formula; space group; case; theory; remark; result
Pca2_1 ZrO2:Ce (12.5% of cation sites) with the dopants placed in successive adjacent cation planes perpendicular to the polar phase's c axis; -; Zr28Ce4O64 supercell, cell shape and volume relaxed to zero stress; r2SCAN+rVV10; -; "density 6.159 g/cm³; effective polar phonon frequency 282 cm-1"
tetragonal (P42/nmc) HfO2 with Ba on 3.12% of the cation sites and compensating vacancies on 1.56% of the O sites; -; clamped to the polar phase's (001) plane at -1% biaxial strain, in its own lowest orientation, one quasi-random Hf31BaO63 cell; r2SCAN+rVV10; the tetragonal cell is distorted, and is tetragonal only on average; "density 10.456 g/cm³; effective polar phonon frequency 239 cm-1"
monoclinic HfO2, space group P21/c, doped with neodymium (12.5% of cation sites) and containing 3.12% compensating oxygen vacancies; -; relaxed lattice parameters and positions (zero stress), one Hf28Nd4O62 SQS, no configurational averaging; r2SCAN+rVV10; -; "density 9.624 g/cm³; effective polar phonon frequency 326 cm-1"
wurtzite BeO with Zn on 4.17% of the cation sites; -; stress-free, one quasi-random Be46Zn2O48 cell; r2SCAN+rVV10; -; "density 3.244 g/cm³; effective polar phonon frequency (perpendicular to c) 714 cm-1; effective polar phonon frequency (along c) 677 cm-1"
polar orthorhombic (Pca21) HfO2 with Sc on 6.25% of the cation sites and compensating vacancies on 1.56% of the O sites; -; (001) film at -3% biaxial strain, one quasi-random Hf30Sc2O63 cell; r2SCAN+rVV10; -; "density 10.524 g/cm³; effective polar phonon frequency 336 cm-1"
amorphous-phase Hf2Si2O5N2; -; -; r2SCAN+rVV10; a learned potential made the glass; density 6.31 g/cm³
w-Al0.75Sc0.25N with Be at 6.25% of the metal sites and charge-balancing vacancies at 2.08% of the N sites; -; relaxed lattice parameters and positions (zero stress), one Al33Sc12Be3N47 SQS, no configurational averaging; r2SCAN+rVV10; -; "density 3.271 g/cm³; effective polar phonon frequency (perpendicular to c) 591 cm-1; effective polar phonon frequency (along c) 522 cm-1"
solid Ga(CH2tBu)2(acac) (CH2tBu has SMILES CC(C)(C)[CH2-]); -; molecular solid, P-1, 2 f.u. per primitive cell, assumed isostructural with the indium analogue; rev-vdW-DF2; -; density 1.250 g/cm³
polar Pca2₁ phase of HfO2 with 6.25 cat.% Ce; -; relaxed lattice parameters and positions (zero stress), one Hf30Ce2O64 SQS, no configurational averaging; r2SCAN+rVV10; -; "density 10.282 g/cm³; effective polar phonon frequency 303 cm-1"
polar orthorhombic ZrO2 (space group 29) with cation-site Sr at 3.12% and compensating O vacancies on 1.56% of the O sublattice; -; (111) epitaxial film, 0% biaxial strain, alloy modeled by one Zr31SrO63 SQS; r2SCAN+rVV10; -; "density 5.962 g/cm³; effective polar phonon frequency 301 cm-1"
solid W(dmamp)2(NtBu)2; -; 2 formula units per primitive cell of the P-1 molecular crystal; rev-vdW-DF2; -; "density 1.479 g/cm³; lowest optical phonon wavenumber at Γ 27 cm-1"
monoclinic Hf0.5Zr0.5O2, space group P21/c, doped with lanthanum (6.25% of cation sites) and containing 1.56% compensating oxygen vacancies; -; in-plane cell vectors of the polar phase's (111) plane scaled by +1% biaxial strain, own orientation of lowest energy, one special quasi-random Hf15Zr15La2O63 cell; r2SCAN+rVV10; -; "density 8.196 g/cm³; effective polar phonon frequency 328 cm-1"
monoclinic (P21/c) Hf0.5Zr0.5O2 with Si on 6.25% of the cation sites; -; clamped to the polar phase's (001) plane at -2% biaxial strain, in its own lowest orientation, one quasi-random Hf15Zr15Si2O64 cell; r2SCAN+rVV10; the monoclinic phase is strongly distorted; "density 7.819 g/cm³; effective polar phonon frequency 339 cm-1"
titanium disilicide; Fddd; random distribution of B on the Si sublattice, Si-site fraction 18%, overall site fraction 11.9/100; DFT-PBEsol; -; "density 4.11 g/cm³; volume change from the perfect crystal with as many sites (uncertain by 0.5 points or more) -4.3 %"
Pt2Al3; P-3m1; randomly distributed Al vacancies, Al-site fraction 10%, overall site fraction 6.0/100; DFT-PBEsol; -; "density 9.88 g/cm³; volume change from the perfect crystal with as many sites (uncertain by 0.5 points or more) -1.9 %"
monoclinic HfO2, space group P21/c, doped with manganese (6.25% of cation sites) and containing 3.12% compensating oxygen vacancies; -; relaxed lattice parameters and positions (zero stress), one Hf30Mn2O62 SQS, no configurational averaging; r2SCAN+rVV10; -; "density 9.773 g/cm³; effective polar phonon frequency 343 cm-1"
Pca2₁ HfO2 with an uncompensated oxygen-vacancy concentration of 6.25% of the O sublattice; -; Hf32O60 supercell, cell shape and volume relaxed to zero stress; r2SCAN+rVV10; -; "density 10.557 g/cm³; effective polar phonon frequency 317 cm-1"
wurtzite AlN with 33.3% Nd on the cation sublattice; -; relaxed lattice parameters and positions (zero stress), one Al32Nd16N48 SQS, no configurational averaging; r2SCAN+rVV10; -; "density 5.083 g/cm³; effective polar phonon frequency (perpendicular to c) 475 cm-1; effective polar phonon frequency (along c) 420 cm-1"
amorphous IrAl; -; melt-quenched; DFT-PBEsol; a learned potential made the glass; "density 12.6 g/cm³; volume change from the Pm-3m crystal with as many atoms (uncertain by 0.5 points or more) 8.2 %"
Mg/Zr co-substituted wurtzite-type AlN with cation fractions x_Mg = 25% and x_Zr = 25% and the dopants segregated into completely filled [0001] columns; -; Al24Mg12Zr12N48 supercell, cell shape and volume relaxed to zero stress; r2SCAN+rVV10; -; "density 3.910 g/cm³; effective polar phonon frequency (perpendicular to c) 590 cm-1; effective polar phonon frequency (along c) 401 cm-1"
titanium(IV) carbide; Fm-3m; random distribution of Cl on the C sublattice, C-site fraction 24%, overall site fraction 12.0/100; DFT-PBEsol; -; "density 4.86 g/cm³; volume change from the perfect crystal with as many sites (uncertain by 0.5 points or more) 12.9 %"
orthorhombic Pca2_1 Hf0.5Zr0.5O2 with Gd and Ga on 6.25% and 6.25% of the cation sites and compensating V_O on 3.12% of the O sites; -; relaxed lattice parameters and positions (zero stress), one Hf14Zr14Gd2Ga2O62 SQS, no configurational averaging; r2SCAN+rVV10; -; "density 8.031 g/cm³; effective polar phonon frequency 283 cm-1"
polar Pca2₁ phase of Hf0.5Zr0.5O2 with 6.25 cat.% Ce; -; (001) epitaxial film, 0% biaxial strain, alloy modeled by one Hf15Zr15Ce2O64 SQS; r2SCAN+rVV10; -; "density 8.168 g/cm³; effective polar phonon frequency 301 cm-1"
tantalum(III) nitride; P-6m2; random distribution of Al on the Ta sublattice, Ta-site fraction 6%, overall site fraction 2.9/100; DFT-PBEsol; -; "density 14.6 g/cm³; volume change from the perfect crystal with as many sites (uncertain by 0.5 points or more) -0.6 %"
polar orthorhombic Hf0.5Zr0.5O2 (space group 29) with cation-site Al at 6.25% and compensating O vacancies on 1.56% of the O sublattice; -; (111) epitaxial film, -2% biaxial strain, alloy modeled by one Hf15Zr15Al2O63 SQS; r2SCAN+rVV10; the polar phase is strongly distorted; "density 8.034 g/cm³; effective polar phonon frequency 252 cm-1"
solid W(C8H10)(CO)3 (C8H10 has SMILES Cc1cccc(C)c1); -; molecular solid, P21/m, 2 f.u. per primitive cell, assumed isostructural with the chromium analogue; rev-vdW-DF2; -; "density 2.305 g/cm³; lattice constant along the unique axis 12.840 Å; lowest optical phonon wavenumber at Γ 24 cm-1"
monoclinic (P21/c) ZrO2 with Er on 6.25% of the cation sites and compensating vacancies on 1.56% of the O sites; -; clamped to the polar phase's (001) plane at 0% biaxial strain, in its own lowest orientation, one quasi-random Zr30Er2O63 cell; r2SCAN+rVV10; -; "density 6.020 g/cm³; effective polar phonon frequency 348 cm-1"
hafnium monosilicide; Pnma; random distribution of Si on the Hf sublattice, Hf-site fraction 12%, overall site fraction 6.2/100; DFT-PBEsol; "many defects may have changed form on relaxing; not fully relaxed"; "density 9.35 g/cm³; volume change from the perfect crystal with as many sites (uncertain by 0.5 points or more) 0.0 %"
polar orthorhombic ZrO2 (space group 29) with cation-site Cr at 6.25% and compensating O vacancies on 1.56% of the O sublattice; -; relaxed lattice parameters and positions (zero stress), one Zr30Cr2O63 SQS, no configurational averaging; r2SCAN+rVV10; -; "density 5.933 g/cm³; effective polar phonon frequency 308 cm-1"
wurtzite AlN with Li on 12.5% of the cation sites and Hf on 25% of the cation sites; -; stress-free, one quasi-random Al30Hf12Li6N48 cell; r2SCAN+rVV10; -; "density 5.538 g/cm³; effective polar phonon frequency (perpendicular to c) 605 cm-1; effective polar phonon frequency (along c) 410 cm-1"
polar Pca2₁ phase of HfO2 with 6.25 cat.% Si; -; (111) epitaxial film, 0% biaxial strain, alloy modeled by one Hf30Si2O64 SQS; r2SCAN+rVV10; -; "density 10.139 g/cm³; effective polar phonon frequency 293 cm-1"
wurtzite GaN with 16.7% Sc on the cation sublattice; -; (0001) epitaxial film, -1% biaxial strain, alloy modeled by one Ga40Sc8N48 SQS; r2SCAN+rVV10; -; "density 5.686 g/cm³; effective polar phonon frequency (perpendicular to c) 559 cm-1; effective polar phonon frequency (along c) 518 cm-1"